First-principles data

DFT-r2SCAN predicts that CrVHf (space group Imma) has a log moment slope with log volume of 4.55 and a hydrostatic bulk modulus of 103 GPa.
r2SCAN+rVV10 gives LiO8 (space group R-3m) a log moment slope with log volume of 0.20 and a hydrostatic bulk modulus of 22.9 GPa.
DFT-r2SCAN predicts that In3Pd12Fe (space group P4/mmm) has a log moment slope with log volume of 0.35 and a hydrostatic bulk modulus of 165 GPa.
DFT-r2SCAN predicts that marcasite-type manganese diantimonide has a log moment slope with log volume of 0.89 and a hydrostatic bulk modulus of 50.7 GPa.
r2SCAN+rVV10 predicts that Ce3LiK4Se8 (space group R-3m) has a log moment slope with log volume of 0.61 and a hydrostatic bulk modulus of 35.4 GPa.
DFT-r2SCAN predicts that Ga3Ni12Hf (space group P4/mmm) has a log moment slope with log volume of 1.03 and a hydrostatic bulk modulus of 202 GPa.
DFT-r2SCAN predicts that NiFe3Si (space group P213) has a log moment slope with log volume of 0.57 and a hydrostatic bulk modulus of 187 GPa.
DFT-r2SCAN gives Fe3Ti3Ge2Si (space group P-62m) a log moment slope with log volume of 2.03 and a hydrostatic bulk modulus of 148 GPa.